First-principles data

Q: What does DFT (r2SCAN) give for stannite SnHgCu₂Se₄ (space group I4̄2m) ((001) biaxial strain, ε = -2%)?
A: The strain normal to the (001) plane is 2.680 %.

Q: What does DFT (r2SCAN) give for Ni₂Ge (space group P4/nmm) ((001) biaxial strain, ε = +1%)?
A: The strain normal to the (001) plane is -0.821 %.

Q: What does hybrid DFT (HSE06) give for CdKRbO₂ (space group I4mm) ((001) biaxial strain, ε = -1.5%)?
A: The strain normal to the (001) plane is 0.859 %.

Q: What does DFT-PBEsol give for ZnPt₄Fe (space group P4/mmm) ((001) biaxial strain, ε = -3%)?
A: The strain normal to the (001) plane is 3.607 %.

Q: What does hybrid DFT (HSE06) give for MoSrS₄ (space group I4₁/amd) ((001) biaxial strain, ε = +3%)?
A: The strain normal to the (001) plane is -1.111 %.

Q: What does hybrid DFT (HSE06) give for Ga₂AgPSe₂ (space group I4̄m2) ((001) biaxial strain, ε = +1%)?
A: The strain normal to the (001) plane is -1.036 %.

Task: estimate the DFT-PBEsol result for IrCo₅ (space group P4/mmm) ((001) biaxial strain, ε = -0.5%).
Answer: strain normal to the (001) plane 0.671 %

Task: estimate the DFT (r2SCAN) result for D023 InPd₃ ((001) biaxial strain, ε = +0.5%).
Answer: strain normal to the (001) plane -0.749 %

Task: estimate the DFT (r2SCAN) result for YRuPO (space group P4/nmm) (+0.5% biaxial strain in the (001) plane).
Answer: strain normal to the (001) plane -0.567 %

Q: What does DFT-PBEsol give for Sc5CoGa4 (space group P4/mmm) (-1% biaxial strain in the (001) plane)?
A: The strain normal to the (001) plane is 1.645 %.

Task: estimate the DFT (r2SCAN) result for Y2AgCd (space group P4/mmm) (+3.6% biaxial strain in the (001) plane).
Answer: strain normal to the (001) plane -3.580 %

Task: estimate the DFT-PBEsol result for Pr2Zr2O5S2 (space group I4/mmm) (-1.5% biaxial strain in the (001) plane).
Answer: strain normal to the (001) plane 1.442 %

Task: estimate the hybrid DFT (HSE06) result for GaAl4As2Sb3 (space group I-4m2) (-0.5% biaxial strain in the (001) plane).
Answer: strain normal to the (001) plane 0.461 %

Q: What does DFT (r2SCAN) give for V2Sn (space group I4/mmm) (+1.5% biaxial strain in the (001) plane)?
A: The strain normal to the (001) plane is -1.461 %.

Task: estimate the DFT (r2SCAN) result for Sc5Co4Pd (space group P4/mmm) (-2% biaxial strain in the (001) plane).
Answer: strain normal to the (001) plane 1.610 %

Q: What does hybrid DFT (HSE06) give for CuAu-ordered CuInS2 (space group P-4m2) (+1.6% biaxial strain in the (001) plane)?
A: The strain normal to the (001) plane is -1.985 %.

Q: What does DFT (r2SCAN) give for Ni₂ZrSi₂ (space group I4/mmm) ((001) biaxial strain, ε = +2%)?
A: The strain normal to the (001) plane is -1.982 %.

Q: What does DFT (r2SCAN) give for TaZr₄N₄ (space group I4/m) ((001) biaxial strain, ε = +3%)?
A: The strain normal to the (001) plane is -1.414 %.

Q: What does DFT-PBEsol give for CoLaGe (space group P4/nmm) ((001) biaxial strain, ε = -0.75%)?
A: The strain normal to the (001) plane is 0.899 %.

Q: What does DFT-PBEsol give for Cu₂EuBaSe₂F₂ (space group P4mm) ((001) biaxial strain, ε = -2%)?
A: The strain normal to the (001) plane is 2.438 %.

Task: estimate the hybrid DFT (HSE06) result for FeSbO₄ (space group I4₁md) ((001) biaxial strain, ε = +1.2%).
Answer: strain normal to the (001) plane -0.792 %

Task: estimate the hybrid DFT (HSE06) result for ordered Cd₀.₂₅Hg₀.₅Zn₀.₂₅Te (space group I4̄) ((001) biaxial strain, ε = +1.6%).
Answer: strain normal to the (001) plane -2.005 %

Task: estimate the DFT (r2SCAN) result for GaNi₂Ti (space group P4/mmm) ((001) biaxial strain, ε = +1.6%).
Answer: strain normal to the (001) plane -1.616 %

Q: What does DFT-PBEsol give for Ni₂AuCuCo (space group P4mm) ((001) biaxial strain, ε = -1.6%)?
A: The strain normal to the (001) plane is 2.648 %.

Q: What does hybrid DFT (HSE06) give for WCuRbO₄ (space group I4̄) ((001) biaxial strain, ε = +1.5%)?
A: The strain normal to the (001) plane is -1.302 %.

Task: estimate the DFT (r2SCAN) result for V3PdCu (space group I4mm) (-3% biaxial strain in the (001) plane).
Answer: strain normal to the (001) plane 4.163 %

Task: estimate the DFT (r2SCAN) result for ordered K₃Zn₀.₅Cd₀.₅H₅ (space group I4̄2m) ((001) biaxial strain, ε = +1%).
Answer: strain normal to the (001) plane -0.670 %

Task: estimate the DFT (r2SCAN) result for Zn₅CoZr (space group P4/mmm) ((001) biaxial strain, ε = -2.4%).
Answer: strain normal to the (001) plane 3.620 %

Task: estimate the DFT (r2SCAN) result for CaNi2As2 (space group P4/nmm) (-4.5% biaxial strain in the (001) plane).
Answer: strain normal to the (001) plane 4.832 %

Q: What does DFT (r2SCAN) give for Zr₅Te₄ (space group I4/m) ((001) biaxial strain, ε = -3%)?
A: The strain normal to the (001) plane is 2.375 %.

Q: What does DFT (r2SCAN) give for Ru₂Sr₃O₇ (space group I4/mmm) ((001) biaxial strain, ε = -1.6%)?
A: The strain normal to the (001) plane is 1.060 %.

Q: What does hybrid DFT (HSE06) give for Ca4Sb2S (space group I-42d) (-0.5% biaxial strain in the (001) plane)?
A: The strain normal to the (001) plane is 0.261 %.